Computed values

Compound	Space group	System	Method	Result
Mn2FeRu5	No. 38	-	r2SCAN	mass density 10.47 g/cm^3; decomposition energy (negative if stable) 39 meV atom⁻¹; cohesive energy 5.34 eV/atom; Fermi-level density of states 0.67 per eV per atom
KBaPtInTe4	No. 140	-	r2SCANh	enthalpy of formation -1.03 eV/atom
CaY3ZnGaSe8	Pmn21	(111) surface	r2SCAN+rVV10	surface energy γ 0.65 J m-2
HfNb2C2	No. 164	-	r2SCAN	magnetic moment 0.00 μB per atom
ordered In0.5Al0.5SiSe2S	No. 1	-	r2SCAN+rVV10	mass density 3.89 g/cm^3; decomposition energy (negative if stable) 57 meV atom⁻¹; cohesive energy 3.99 eV/atom
LaCo2Ga5	No. 123	-	r2SCAN	magnetic moment 0.00 μB per atom
HgTiNbAsS2	No. 160	-	r2SCAN+rVV10	atomic volume 20.2 Å³ per atom
ZrGaAlSi	I-4m2	(112) surface	r2SCAN	WF 4.33 eV
Mg5PtV12O36	C2/m	no spin	r2SCAN	atomic volume 11.1 Å³ per atom
chalcopyrite In0.5Al0.5As	-	-	an optimally tuned hybrid (PBE-based, with a spin-orbit correction)	computed energy difference ΔE_g between the smallest direct and fundamental band gaps using the optimally tuned (OT) hybrid 0.00 eV
CdZrO3	No. 148	-	r2SCAN	magnetic moment 0.00 μB per atom
NaInHfTeSe6	No. 5	-	r2SCAN+rVV10	computed VBM–CBM gap 1.00 eV